gas-phase dissociation AlMe2(dmae) → AlMe(dmae) + CH3, dmae: 2-dimethylaminoethoxo; r2SCAN-D4//ωB97X-D3(BJ) (remark: not checked against measurements); bond cleavage energy at 0 K 3.41 eV
amorphous mixed oxide of indium, gallium and zinc in the atomic proportions 2:1:3, In atom (bonded to 5 O; 3.42 Å from the defect) at an O vacancy holding one H (charge -1; as H on metal; the missing O was bonded to 1 In, 1 Ga and 2 Zn; nearest metals In at 1.9 Å, Ga at 1.9 Å, Zn at 2.4 Å, Zn at 2.4 Å and Zn at 3.4 Å); LAK on r2SCAN geometries (remark: such values missed their lab check, which had only other elements; a learned potential made the glass; it may ionize in a larger cell; metals trap two of the electrons, and in HSE06 such forms are almost never as stable as charge +1); ¹¹⁵In quadrupolar coupling constant C_Q 253 MHz
the gas-phase dissociative ionization e⁻ + GaMe2(OMe) → GaMe2 + OCH3⁺ (rearranged) + 2 e⁻; PBE0-D3(BJ)//ωB97X-D3(BJ) (remark: not checked against measurements); thermodynamic threshold energy at 0 K 11.22 eV
vacancy on an N site in a TiN(001)/a-ZrO2/TiN(001) stack enriched by 5.2 O atoms per square nanometre, 4.3 Å deep in the electrode from interface 1, site with 6 Ti nearest neighbours, areal density 8.6×10¹³ cm⁻²; DFT-PBEsol (remark: one site in one model; not checked against measurements); formation energy at the metal gate Fermi level, chemical potential from N2 molecules 2.95 eV
layered hexagonal ZnO doped with 58.3 cat% Mg, held flat, 0 GPa, Mg28Zn20O48 quasirandom supercell, single configuration; r2SCAN+rVV10 (remark: the same calculation in HSE06 missed its lab check); calculated band gap (counting any defect levels) 2.38 eV
NiAl intermetallic in Pm-3m, one-dimensional strain normal to (111), laterally clamped; DFT-r2SCAN (remark: past the first instability in r2SCAN); deformation energy ΔE at 15% strain in tension 188.8 meV per atom; deformation energy ΔE at 18% strain in tension 250.3 meV per atom; deformation energy ΔE at 21% strain in tension 313.8 meV per atom; deformation energy ΔE at 24% strain in tension 378.5 meV per atom; deformation energy ΔE at 27% strain in tension 443.7 meV per atom; deformation energy ΔE at 30% strain in tension 508.8 meV per atom
tetragonal PbZr0.5Ti0.5O3(001) film (space group P4mm) between two short-circuited SrO-terminated SrMoO3(001) electrodes, 17 cation planes thick, ending in (Zr,Ti)O2, ordered alloy, cubic perovskite SrMoO3 strained to fit the film, abrupt single-domain model; LDA on r2SCAN+rVV10 geometries (remark: the same calculation in r2SCAN+rVV10 missed its lab check; carriers spilled into the film in r2SCAN+rVV10, so barriers and fields reflect a pinned band edge, not the interface; includes any change in the interface's bonding); Φ_n(P away from electrode) − Φ_n(P toward electrode) 1.54 eV
reaction Al(N(CH3)2)2(acac)* → Al(N(CH3)2)2* + acac* on Al-terminated θ-CuAl2(001), acac: acetylacetonate; optB88-vdW//rev-vdW-DF2 (remark: this method puts whole depositions too far uphill; the surface itself rearranges); reaction energy with each species adsorbed separately -0.09 eV